[HISS] Sn5Ge2Si3 [Imm2, no. 44], neutral Ge monovacancy (VGe) (site 2 of 2), calculated in a cell of 30 atoms: density of states within about 0.4 eV of the Fermi energy = 0.161 states/eV per atom
[r2SCAN+D3(BJ)] O1-NiO2 [P-3m1], Be substituting for O, 1 in 18: net spin magnetic moment per cell = 2 μ_B, largest on-site spin moment = 0.681 μ_B
[HSE06+D3(BJ)] WNb2TaS8 [P-6m2, no. 187], neutral S monovacancy (VS) (site 3 of 4), calculated in a cell of 48 atoms: density of states within about 0.4 eV of the Fermi energy = 0.347 states/eV per atom
[mTASK] zinc telluride [R-3m, no. 166], 2D sheet, 3 layers thick: ionization potential (IP) = 5.3 eV; vs experiment: ZnTe (phase not stated): ionisation energy = 5.76 eV (photothreshold)